transition-state theory on ωB97M-V//r²SCAN+rVV10 run on low-cristobalite SiO2(101) with 4.9 single silanol groups per square nanometre, reaction O-GaCl2* + H → O-GaCl* + HCl (ligand's removal by a hydrogen atom; following O-H* + GaCl3 → O-GaCl2* + HCl; the grafted Ga is bonded to one O and one OH of the surface), 1.63 nm² cell (remark: not checked against measurements) finished: log10(rate/s⁻¹) per free site from the gas at 1 Torr, 100 °C = -3.3, log10(rate/s⁻¹) per free site from the gas at 1 Torr, 200 °C = -1.4, log10(rate/s⁻¹) per free site from the gas at 1 Torr, 300 °C = -0.2, log10(rate/s⁻¹) per free site from the gas at 1 Torr, 400 °C = 0.7